Simulation summary

When MgScCu (I4mm) is calculated with r2SCAN, the mean atomic volume is 18.7 Å³/atom.